Simulation summary

Crystal; System; Theory; Remark; Result
gaseous RuH2(CO)4; name: tetracarbonyldihydridoruthenium; G0W0@ωB97X-D3(BJ)//ωB97X-D3(BJ); not checked against measurements; "binding energy of occupied level 1 (counted from the highest, with levels of like energy grouped) 9.8 eV; binding energy of occupied level 2 (counted from the highest, with levels of like energy grouped) 10.0 eV; binding energy of occupied level 3 (counted from the highest, with levels of like energy grouped) 10.2 eV; binding energy of occupied level 4 (counted from the highest, with levels of like energy grouped) 11.0 eV; binding energy of occupied level 5 (counted from the highest, with levels of like energy grouped) 14.8 eV; binding energy of occupied level 6 (counted from the highest, with levels of like energy grouped) 15.8 eV"
gaseous TaFCl4; name: tetrachlorofluorotantalum; G0W0@ωB97X-D3(BJ)//ωB97X-D3(BJ); not checked against measurements; "binding energy of occupied level 1 (counted from the highest, with levels of like energy grouped) 11.7 eV; binding energy of occupied level 2 (counted from the highest, with levels of like energy grouped) 12.5 eV; binding energy of occupied level 3 (counted from the highest, with levels of like energy grouped) 12.6 eV; binding energy of occupied level 4 (counted from the highest, with levels of like energy grouped) 12.9 eV; binding energy of occupied level 5 (counted from the highest, with levels of like energy grouped) 13.5 eV; binding energy of occupied level 6 (counted from the highest, with levels of like energy grouped) 13.6 eV"
gaseous ScMe3; name: trimethylscandium; G0W0@ωB97X-D3(BJ)//ωB97X-D3(BJ); not checked against measurements; "binding energy of occupied level 1 (counted from the highest, with levels of like energy grouped) 9.0 eV; binding energy of occupied level 2 (counted from the highest, with levels of like energy grouped) 10.0 eV; binding energy of occupied level 3 (counted from the highest, with levels of like energy grouped) 13.3 eV; binding energy of occupied level 4 (counted from the highest, with levels of like energy grouped) 13.4 eV; binding energy of occupied level 5 (counted from the highest, with levels of like energy grouped) 21.1 eV; binding energy of occupied level 6 (counted from the highest, with levels of like energy grouped) 38.5 eV"
gaseous BH2(OH2); name: aquadihydridoboron; G0W0@ωB97X-D3(BJ)//ωB97X-D3(BJ); not checked against measurements; "binding energy of occupied level 1 (counted from the highest, with levels of like energy grouped) 6.7 eV; binding energy of occupied level 2 (counted from the highest, with levels of like energy grouped) 11.9 eV; binding energy of occupied level 3 (counted from the highest, with levels of like energy grouped) 12.2 eV; binding energy of occupied level 4 (counted from the highest, with levels of like energy grouped) 13.9 eV; binding energy of occupied level 5 (counted from the highest, with levels of like energy grouped) 14.4 eV; binding energy of occupied level 6 (counted from the highest, with levels of like energy grouped) 16.0 eV"
gaseous AlMeCl2; name: dichloro(methyl)aluminium; G0W0@ωB97X-D3(BJ)//ωB97X-D3(BJ); -; binding energy of occupied level 1 (counted from the highest, with levels of like energy grouped) 11.5 eV
gaseous RuCpH; name: (cyclopentadienyl)hydridoruthenium; G0W0@ωB97X-D3(BJ)//ωB97X-D3(BJ); not checked against measurements; "binding energy of occupied level 1 (counted from the highest, with levels of like energy grouped) 7.4 eV; binding energy of occupied level 2 (counted from the highest, with levels of like energy grouped) 7.9 eV; binding energy of occupied level 3 (counted from the highest, with levels of like energy grouped) 8.1 eV; binding energy of occupied level 4 (counted from the highest, with levels of like energy grouped) 9.2 eV; binding energy of occupied level 5 (counted from the highest, with levels of like energy grouped) 10.3 eV; binding energy of occupied level 6 (counted from the highest, with levels of like energy grouped) 10.6 eV"
gaseous SiMe2(NMe2)2; name: bis(dimethylamino)dimethylsilane; G0W0@ωB97X-D3(BJ)//ωB97X-D3(BJ); -; "binding energy of occupied level 1 (counted from the highest, with levels of like energy grouped) 8.3 eV; binding energy of occupied level 2 (counted from the highest, with levels of like energy grouped) 11.0 eV; binding energy of occupied level 3 (counted from the highest, with levels of like energy grouped) 11.6 eV; binding energy of occupied level 4 (counted from the highest, with levels of like energy grouped) 12.1 eV; binding energy of occupied level 5 (counted from the highest, with levels of like energy grouped) 12.9 eV; binding energy of occupied level 6 (counted from the highest, with levels of like energy grouped) 13.6 eV"
gaseous Y(vinyl)Cl2; name: dichloro(vinyl)yttrium; G0W0@ωB97X-D3(BJ)//ωB97X-D3(BJ); not checked against measurements; "binding energy of occupied level 1 (counted from the highest, with levels of like energy grouped) 10.1 eV; binding energy of occupied level 2 (counted from the highest, with levels of like energy grouped) 11.1 eV; binding energy of occupied level 3 (counted from the highest, with levels of like energy grouped) 11.4 eV; binding energy of occupied level 4 (counted from the highest, with levels of like energy grouped) 11.6 eV; binding energy of occupied level 5 (counted from the highest, with levels of like energy grouped) 12.0 eV; binding energy of occupied level 6 (counted from the highest, with levels of like energy grouped) 12.4 eV"
gaseous ZrCl3(NMe2); name: trichloro(dimethylamido)zirconium; G0W0@ωB97X-D3(BJ)//ωB97X-D3(BJ); not checked against measurements; "binding energy of occupied level 1 (counted from the highest, with levels of like energy grouped) 9.6 eV; binding energy of occupied level 2 (counted from the highest, with levels of like energy grouped) 11.5 eV; binding energy of occupied level 3 (counted from the highest, with levels of like energy grouped) 11.7 eV; binding energy of occupied level 4 (counted from the highest, with levels of like energy grouped) 11.8 eV; binding energy of occupied level 5 (counted from the highest, with levels of like energy grouped) 11.9 eV; binding energy of occupied level 6 (counted from the highest, with levels of like energy grouped) 12.3 eV"
gaseous SiH2(SH); name: dihydrido(sulfanyl)silicon; G0W0@ωB97X-D3(BJ)//ωB97X-D3(BJ); not checked against measurements; "binding energy of occupied level 1 (counted from the highest, with levels of like energy grouped) 8.4 eV; binding energy of occupied level 2 (counted from the highest, with levels of like energy grouped) 10.3 eV; binding energy of occupied level 3 (counted from the highest, with levels of like energy grouped) 10.9 eV; binding energy of occupied level 4 (counted from the highest, with levels of like energy grouped) 12.0 eV; binding energy of occupied level 5 (counted from the highest, with levels of like energy grouped) 12.3 eV; binding energy of occupied level 6 (counted from the highest, with levels of like energy grouped) 12.7 eV"